DFT results

formula; space group; case; theory; remark; eigenvalue of A(²⁹Si) closest to zero [MHz]; ²⁹Si principal hyperfine coupling constant (intermediate in magnitude) [MHz]; ²⁹Si principal hyperfine coupling constant of largest magnitude [MHz]
4H-silicon carbide; -; S-on-C substitution paired with a vanadium-on-Si substitution, 4H polytype, charge +2, spin 1/2, on the quasi-cubic site of C and the quasi-cubic site of Si, about Cs symmetry, nucleus: Si with 4 C at 1.87 to 1.90 Å, 3.19 Å from the atom with the most spin, mean of 2 alike; hybrid DFT (HSE06); the isotropic part lacks core polarization; -6.86; -7.29; -8.90
zinc-blende Si0.5Ge0.5; -; interstitial F atom paired with an interstitial O atom, an ordered alloy, charge 0, spin 1/2, about Cs symmetry, nucleus: Si with 4 Ge at 2.38 to 2.40 Å, 2.38 Å from the atom with the most spin; hybrid DFT (HSE06); "this charge is never the stable one; sensitive to the k-mesh; the isotropic part lacks core polarization"; -15.8; -18.2; -34.0
diamond cubic Si; Fd-3m; S on Si's site next to interstitial H, charge 0, spin 1/2, about C3v symmetry, nucleus: Si with 1 S at 2.33 Å and 3 Si at 2.34 to 2.35 Å, with the most spin, mean of 3 alike; hybrid DFT (HSE06); "the cell is far too small for this state; the isotropic part lacks core polarization"; -24.7; -24.8; -49.0
zircon-type ZrSiO4; -; F-on-O substitution paired with a Si monovacancy, charge 0, spin 1/2, about Cs symmetry, nucleus: Si with 4 O at 1.62 to 1.63 Å, 3.38 Å from the atom with the most spin; hybrid DFT (HSE06); the isotropic part lacks core polarization; 0.52; -0.57; 0.63
β-silicon nitride; -; Pd-on-Si substitution, charge -1, spin 3/2, about Cs symmetry, nucleus: Si with 4 N at 1.68 to 1.74 Å, 3.09 Å from the atom with the most spin; hybrid DFT (HSE06); "the ground state is unsure; the isotropic part lacks core polarization"; 1.32; 2.54; 2.70